Calculated properties

* Cd2Zn2TeSe3 [C2], holes: HSE06 + SOC Seebeck coefficient at 600 K and a carrier concentration of 1e+18 cm⁻³ 582 uV/K, Seebeck coefficient at 600 K and a carrier concentration of 1e+19 cm⁻³ 386 uV/K, Seebeck coefficient at 600 K and a carrier concentration of 1e+20 cm⁻³ 204 uV/K, Seebeck coefficient at 600 K and a carrier concentration of 1e+21 cm⁻³ 78 uV/K